Simulation summary

According to DFT (r2SCAN), LaMg2Cu9 [No. 194] has a reflectance (λ = 450 nm) of 57 %, a reflectance (λ = 550 nm) of 60 %, a reflectance (λ = 633 nm) of 72 % and a reflectance (λ = 650 nm) of 74 %.
According to DFT (r2SCAN), Ir3Te2Se4 [No. 12] has a reflectance (λ = 450 nm) of 47 %, a reflectance (λ = 550 nm) of 42 %, a reflectance (λ = 633 nm) of 42 % and a reflectance (λ = 650 nm) of 43 %.
At the DFT (r2SCAN) level, ordered Sr0.5Ca0.5Sn [No. 26] shows a reflectance (λ = 450 nm) of 42 %, a reflectance (λ = 550 nm) of 48 %, a reflectance (λ = 633 nm) of 48 % and a reflectance (λ = 650 nm) of 46 %.
At the DFT (r2SCAN) level, Mg4RhPt3 [No. 123] shows a reflectance (λ = 450 nm) of 60 %, a reflectance (λ = 550 nm) of 65 %, a reflectance (λ = 633 nm) of 72 % and a reflectance (λ = 650 nm) of 71 %.
At the DFT (r2SCAN) level, ScZrGe [No. 129] shows a reflectance (λ = 450 nm) of 51 %, a reflectance (λ = 550 nm) of 52 %, a reflectance (λ = 633 nm) of 49 % and a reflectance (λ = 650 nm) of 47 %.
At the DFT (r2SCAN) level, ScCoRuIn [F-43m] shows a reflectance (λ = 450 nm) of 37 %, a reflectance (λ = 550 nm) of 55 %, a reflectance (λ = 633 nm) of 47 % and a reflectance (λ = 650 nm) of 49 %.
At the DFT (r2SCAN) level, Mg14ZrSn [No. 187] shows a reflectance (λ = 450 nm) of 77 %, a reflectance (λ = 550 nm) of 74 %, a reflectance (λ = 633 nm) of 77 % and a reflectance (λ = 650 nm) of 77 %.
According to DFT (r2SCAN), Mg6IrZn12 [No. 148] has a reflectance (λ = 450 nm) of 70 %, a reflectance (λ = 550 nm) of 72 %, a reflectance (λ = 633 nm) of 74 % and a reflectance (λ = 650 nm) of 75 %.
At the DFT (r2SCAN) level, α-La3Al11 shows a reflectance (λ = 450 nm) of 64 %, a reflectance (λ = 550 nm) of 63 %, a reflectance (λ = 633 nm) of 64 % and a reflectance (λ = 650 nm) of 64 %.
According to DFT (r2SCAN), YRhAg2 [P4/mmm] has a reflectance (λ = 450 nm) of 54 %, a reflectance (λ = 550 nm) of 57 %, a reflectance (λ = 633 nm) of 61 % and a reflectance (λ = 650 nm) of 62 %.
At the DFT (r2SCAN) level, TaNbSn [No. 107] shows a reflectance (λ = 450 nm) of 49 %, a reflectance (λ = 550 nm) of 52 %, a reflectance (λ = 633 nm) of 53 % and a reflectance (λ = 650 nm) of 53 %.
According to r²SCAN+rVV10, ZnSn4Sb5 [No. 160] has a reflectance (λ = 450 nm) of 45 %, a reflectance (λ = 550 nm) of 38 %, a reflectance (λ = 633 nm) of 37 % and a reflectance (λ = 650 nm) of 40 %.
According to r²SCAN+rVV10, Ag2HgSnTe4 [No. 121] has a reflectance (λ = 450 nm) of 31 %, a reflectance (λ = 550 nm) of 28 %, a reflectance (λ = 633 nm) of 30 % and a reflectance (λ = 650 nm) of 30 %.
At the DFT (r2SCAN) level, HfMnGa2 [No. 123] shows a reflectance (λ = 450 nm) of 49 %, a reflectance (λ = 550 nm) of 51 %, a reflectance (λ = 633 nm) of 52 % and a reflectance (λ = 650 nm) of 52 %.
According to DFT (r2SCAN), ScVGe [No. 129] has a reflectance (λ = 450 nm) of 56 %, a reflectance (λ = 550 nm) of 52 %, a reflectance (λ = 633 nm) of 51 % and a reflectance (λ = 650 nm) of 50 %.
At the DFT (r2SCAN) level, Nb12Ga3Ge [No. 47] shows a reflectance (λ = 450 nm) of 53 %, a reflectance (λ = 550 nm) of 58 %, a reflectance (λ = 633 nm) of 59 % and a reflectance (λ = 650 nm) of 58 %.
According to r²SCAN+rVV10, Cs4IrH6 [No. 167] has a reflectance (λ = 450 nm) of 6 %, a reflectance (λ = 550 nm) of 4 %, a reflectance (λ = 633 nm) of 2 % and a reflectance (λ = 650 nm) of 2 %.
According to DFT (r2SCAN), BaPd2In2 [No. 12] has a reflectance (λ = 450 nm) of 43 %, a reflectance (λ = 550 nm) of 59 %, a reflectance (λ = 633 nm) of 64 % and a reflectance (λ = 650 nm) of 65 %.
According to DFT (r2SCAN), Ir3Te4S2 [C2/m] has a reflectance (λ = 450 nm) of 49 %, a reflectance (λ = 550 nm) of 45 %, a reflectance (λ = 633 nm) of 45 % and a reflectance (λ = 650 nm) of 45 %.
At the DFT (r2SCAN) level, Pd7InAs2Te2 [No. 139] shows a reflectance (λ = 450 nm) of 62 %, a reflectance (λ = 550 nm) of 69 %, a reflectance (λ = 633 nm) of 68 % and a reflectance (λ = 650 nm) of 68 %.
According to DFT (r2SCAN), Y2HfP3 [No. 139] has a reflectance (λ = 450 nm) of 36 %, a reflectance (λ = 550 nm) of 33 %, a reflectance (λ = 633 nm) of 32 % and a reflectance (λ = 650 nm) of 32 %.
According to DFT (r2SCAN), Ti2VCo3 [P-3m1] has a reflectance (λ = 450 nm) of 54 %, a reflectance (λ = 550 nm) of 50 %, a reflectance (λ = 633 nm) of 48 % and a reflectance (λ = 650 nm) of 48 %.
At the DFT (r2SCAN) level, Ti2VNi [P4/mmm] shows a reflectance (λ = 450 nm) of 44 %, a reflectance (λ = 550 nm) of 53 %, a reflectance (λ = 633 nm) of 59 % and a reflectance (λ = 650 nm) of 60 %.
According to DFT (r2SCAN), LaIr3Si2 [No. 191] has a reflectance (λ = 450 nm) of 52 %, a reflectance (λ = 550 nm) of 59 %, a reflectance (λ = 633 nm) of 65 % and a reflectance (λ = 650 nm) of 65 %.
According to DFT (r2SCAN), La3Ni7Ga2 [No. 166] has a reflectance (λ = 450 nm) of 54 %, a reflectance (λ = 550 nm) of 55 %, a reflectance (λ = 633 nm) of 57 % and a reflectance (λ = 650 nm) of 58 %.
According to DFT (r2SCAN), Zr3ZnAl3 [No. 12] has a reflectance (λ = 450 nm) of 45 %, a reflectance (λ = 550 nm) of 46 %, a reflectance (λ = 633 nm) of 49 % and a reflectance (λ = 650 nm) of 49 %.
According to r²SCAN+rVV10, HfNTe [No. 59] has a reflectance (λ = 450 nm) of 16 %, a reflectance (λ = 550 nm) of 39 %, a reflectance (λ = 633 nm) of 39 % and a reflectance (λ = 650 nm) of 39 %.
At the DFT (r2SCAN) level, LaYIr4Si4 [No. 123] shows a reflectance (λ = 450 nm) of 43 %, a reflectance (λ = 550 nm) of 42 %, a reflectance (λ = 633 nm) of 46 % and a reflectance (λ = 650 nm) of 46 %.
At the DFT (r2SCAN) level, MoNi5Zn4 [P4/mmm] shows a reflectance (λ = 450 nm) of 49 %, a reflectance (λ = 550 nm) of 60 %, a reflectance (λ = 633 nm) of 63 % and a reflectance (λ = 650 nm) of 63 %.
According to DFT (r2SCAN), Th2Al [No. 140] has a reflectance (λ = 450 nm) of 74 %, a reflectance (λ = 550 nm) of 73 %, a reflectance (λ = 633 nm) of 73 % and a reflectance (λ = 650 nm) of 73 %.
According to DFT (r2SCAN), V3CoNi4 [No. 139] has a reflectance (λ = 450 nm) of 63 %, a reflectance (λ = 550 nm) of 63 %, a reflectance (λ = 633 nm) of 64 % and a reflectance (λ = 650 nm) of 64 %.
According to DFT (r2SCAN), Rh2ZrAl [No. 123] has a reflectance (λ = 450 nm) of 49 %, a reflectance (λ = 550 nm) of 52 %, a reflectance (λ = 633 nm) of 50 % and a reflectance (λ = 650 nm) of 50 %.